Calculated properties

titanium disilicide (TiSi2) [Fddd], phosphorus at an interstitial site, P takes a site of Si and pushes that atom out, under 1 bar of P2, if no compound forms / RPBE on rescaled r2SCAN geometries (remark: not checked against measurements; a lower, broken-up form of the interstitial isn't counted) / log₁₀ ceq (dissolved P atoms per host atom, T = 100 °C): -26.3 / log₁₀ ceq (dissolved P atoms per host atom, T = 400 °C): -16.4 / log₁₀ ceq (dissolved P atoms per host atom, T = 800 °C): -11.7
molybdenum (Mo) [Im-3m], phosphorus at an interstitial site, under 1 bar each of PH3 and H2, if no compound forms / r2SCAN+rVV10 on rescaled r2SCAN geometries (remark: not checked against measurements) / log₁₀ ceq (dissolved P atoms per host atom, T = 100 °C): -50.1 / log₁₀ ceq (dissolved P atoms per host atom, T = 400 °C): -27.4 / log₁₀ ceq (dissolved P atoms per host atom, T = 800 °C): -16.7
nickel monosilicide (NiSi) [Pnma], phosphorus at an interstitial site, P takes a site of Ni and pushes that atom out, under 1 bar of P2, if no compound forms / PBEsol on rescaled r2SCAN geometries (remark: not checked against measurements) / log₁₀ ceq (dissolved P atoms per host atom, T = 100 °C): -25.2 / log₁₀ ceq (dissolved P atoms per host atom, T = 400 °C): -16.2 / log₁₀ ceq (dissolved P atoms per host atom, T = 800 °C): -12.0
elemental rhodium (Rh) [Fm-3m], vacancy-trapped phosphorus, vacancies in equilibrium, under 1 bar of P2, if no compound forms / r2SCAN+rVV10 on rescaled r2SCAN geometries (remark: not checked against measurements; it has a very soft mode at the vacancy, so its vibrations are rough; beyond the dilute limit, so only a formal value) / log₁₀ ceq (dissolved P atoms per host atom, T = 100 °C): 17.2 / log₁₀ ceq (dissolved P atoms per host atom, T = 400 °C): 8.5 / log₁₀ ceq (dissolved P atoms per host atom, T = 800 °C): 4.5